The reaction HfCl4 → HfCl3* + Cl* at a full inhibitor layer of butyltrihydroxysilane (bound by Si(nBu)(OH)3 → SiC4H11O3* + ½ H2; 5.4 per nm²) on bare Cu(111) (1.48 nm² cell, gas at 10 Pa) was studied in transition-state theory on rev-vdW-DF2//r²SCAN+rVV10 (remark: not checked against measurements; from a constrained structure, not a true saddle; includes a rearrangement of the surface; other bonds change too; the product can fall back, so it assumes a further step that takes 1 s; the reference layer relaxed to a lower form; the top may be a constrained point on the way into the layer; with estimated vibrations), where its log10 of the net turnover frequency in s⁻¹ at 150 °C, neglecting competing reactions equals -21.3, its log10 of the net turnover frequency in s⁻¹ at 250 °C, neglecting competing reactions equals -19.5 and its log10 of the net turnover frequency in s⁻¹ at 350 °C, neglecting competing reactions equals -18.3.
The reaction [C3H4F3S]* + MoCl5 → Cl* + [C3H4F3S]MoCl4* at a full inhibitor layer of CF3C2H4SH (bound by CF3C2H4SH → C3H4SF3* + ½ H2; 6.1 per nm²), less one molecule per cell, on clean W(110) (1.48 nm² supercell, gas pressure 10 Pa) was studied in transition-state theory on r²SCAN+rVV10 (remark: not checked against measurements; from a constrained structure, not a true saddle; the reference layer relaxed to a lower form; the top may be a constrained point on the way into the layer; with estimated vibrations), where its log10 of the net turnover frequency in s⁻¹ at 250 °C, neglecting competing reactions equals -4.2, its log10 of the net turnover frequency in s⁻¹ at 400 °C, neglecting competing reactions equals -3.6 and its log10 of the net turnover frequency in s⁻¹ at 550 °C, neglecting competing reactions equals -3.1.
The reaction [C5H4N]* + Mo(cht)(CO)3 → [C5H4N]Mo(cht)(CO)2* + CO (Mo(cht)(CO)3 = tricarbonyl(cycloheptatriene)molybdenum) at a full inhibitor layer of pyridine (bound by pyridine → C5H4N* + ½ H2; 4.5 per nm²) on clean TiN(100) (1.78 nm² supercell, gas pressure 10 Pa) was studied in transition-state theory on rev-vdW-DF2//r²SCAN+rVV10 (remark: not checked against measurements; from a constrained structure, not a true saddle; its electronic state is in doubt; with estimated vibrations), where its log10 of the surface reaction rate constant relative to the adsorbed state, k in s⁻¹, T = 250 °C equals -44.6.
A full inhibitor layer of benzenethiol (bound by PhSH → C6H5S* + ½ H2) on clean Ru(0001) (1.57 nm² surface unit cell, packing density 1.9 molecules/nm²) was studied in r²SCAN+rVV10, where its mean d_S-Ru at the adsorbate-surface interface equals 2.54 Å, its mean d_C-Ru at the adsorbate-surface interface equals 2.32 Å, its average Bader partial charge of the largest surface-bound fragment of a molecule equals -0.84 e and its shift in the slab cell's dipole moment on inhibitor coverage, relative to the uninhibited surface (positive end towards vacuum counted as positive) equals 1.12 e Å.
Within ωB97M-V//r²SCAN+rVV10, the reaction MoOCl4 → MoOCl3* + Cl* on aminated monoclinic HfO2(001), with 3.8 bridging NH2 and 3.8 bridging OH per nm² (1.06 nm² cell) (remark: not checked against measurements; the slab has a lower form) is found to have a reaction energy before product desorption, relative to the separated reactants of -1.92 eV.
Tetrakis(dimethylamido)hafnium adsorbed on a full inhibitor layer of octylphosphonic acid (bound by OctPO3H2 + OH* → PC8H18O3* + H2O; 4.1 per nm²), less one molecule per cell, on amorphous SiO₂ surface with an OH density of 4.1 nm⁻² (lateral cell area: 1.45 nm²) was studied in transition-state theory on r²SCAN+rVV10 (remark: not checked against measurements; one patch of a glass that a learned potential made; the reference layer relaxed to a lower form; the slab has a lower form; with estimated vibrations), where its Ea(molecular desorption, 250 °C) in the Arrhenius rate law equals 0.74 eV, its log10 of the pre-exponential for desorption of the adsorbed molecule without reaction, in s⁻¹, at 250 °C equals 19.1, its log10 of the molecular desorption rate constant in s⁻¹ at 150 °C equals 10.3 and its log10 of the molecular desorption rate constant in s⁻¹ at 250 °C equals 12.0.
Within r²SCAN+rVV10, the reaction Ru(chd)(CO)2* + H2 → Ru(chd)(CO)2(H2) (which leaves the surface) on amorphous Al₂O₃ surface with 7.2 OH per nm², after dissociative adsorption Ru(chd)(CO)₃ → Ru(chd)(CO)₂* + CO (lateral cell area: 1.11 nm²) (remark: not checked against measurements; one patch of a glass that a learned potential made; the saddle may be that of another motion; the slab has a lower form) is found to have an activation barrier from the adsorbed state of 0.73 eV and an apparent barrier (transition state vs. separated reactants) of 0.62 eV.
The reaction N-H* + Ru(EtCp)(NC4H4) → N-Ru(EtCp)* + pyrrole (Ru(EtCp)(NC4H4) = (ethylcyclopentadienyl)(pyrrolyl)ruthenium) on a-Si₃N₄ with 4.3 NH₂/nm² and 4.3 NH/nm² (1.16 nm² supercell, gas pressure 10 Pa) was studied in transition-state theory on optB88-vdW//r²SCAN+rVV10 (remark: r2SCAN+rVV10 missed its lab check on sticking probabilities; an upper limit; its edge-sharing tetrahedra may be unusually reactive; one patch of a glass that a learned potential made; the slab has a lower form), where its log10 of the net turnover frequency in s⁻¹ at 150 °C, neglecting competing reactions equals -2.4, its log10 of the net turnover frequency in s⁻¹ at 250 °C, neglecting competing reactions equals -2.2, its log10 of the net turnover frequency in s⁻¹ at 350 °C, neglecting competing reactions equals -2.1 and its log10 of the net turnover frequency in s⁻¹ at 450 °C, neglecting competing reactions equals -2.1.
The reaction Ru(cymene)(chd) → Ru(cymene)* + chd (Ru(cymene)(chd) = (1,3-cyclohexadiene)(p-cymene)ruthenium) on amorphous TiO₂ surface with an OH density of 4.1 nm⁻² (1.46 nm² supercell, gas pressure 10 Pa) was studied in transition-state theory on rev-vdW-DF2//r²SCAN+rVV10 (remark: this method missed its lab check on sticking probabilities; a higher saddle may lie on the way; a lower path may exist; a spin crossing wasn't calculated; one patch of a glass that a learned potential made; the saddle covers only part of the step), where its Arrhenius activation energy of the reaction from the adsorbed state at 250 °C equals 1.94 eV, its log10 of the surface reaction rate constant relative to the adsorbed state, k in s⁻¹, T = 250 °C equals -4.9, its log10 of the backward rate constant (s⁻¹) at 250 °C equals 8.0 and its lg of the reactive collision probability at the surface at 250 °C equals -13.9.
The reaction Ru(tmm)(CO)3 → Ru(tmm)(CO)2* + CO (Ru(tmm)(CO)3 = tricarbonyl(trimethylenemethane)ruthenium) on H/Si(110) (1 H on each first-layer Si) (1.25 nm² supercell, gas pressure 10 Pa) was studied in transition-state theory on optB88-vdW//r²SCAN+rVV10 (remark: not checked against measurements), where its log10[k_des(product) (s⁻¹)] at 250 °C equals 12.5.
HfCl4 adsorbed on a full inhibitor layer of butanethiol (bound by BuSH + OH* → C4H9S* + H2O; 5.8 per nm²) on hydroxyl-covered hexagonal La₂O₃(0001) (OH coverage 10.0 nm⁻²) (lateral cell area: 1.20 nm²) was studied in optB88-vdW//r²SCAN+rVV10 (remark: not checked against measurements; the slab has a lower form; the surface has many forms, and lower ones may exist), where its adsorption energy of the intact molecule, negative when bound equals -0.48 eV.
The reaction Ru(tmm)(CO)3 → Ru(tmm)(CO)2* + CO (Ru(tmm)(CO)3 = tricarbonyl(trimethylenemethane)ruthenium) at a full inhibitor layer of acetic acid (bound by AcOH + OH* → C2H3O2* + H2O; 4.1 per nm²), less one molecule per cell, on amorphous MoO₃ with 4.1 × 10¹⁴ OH/cm² (model of Mo native oxide) (1.46 nm² supercell, gas pressure 10 Pa) was studied in transition-state theory on HSE06-D3(BJ)//r²SCAN+rVV10 (remark: not checked against measurements; a structure isn't fully relaxed; from a constrained structure, not a true saddle; one patch of a glass that a learned potential made; the reference layer relaxed to a lower form; the separated products may be too high; with estimated vibrations), where its log10 of the net turnover frequency in s⁻¹ at 250 °C, neglecting competing reactions equals -12.1 and its log10 of the net turnover frequency in s⁻¹ at 350 °C, neglecting competing reactions equals -10.1.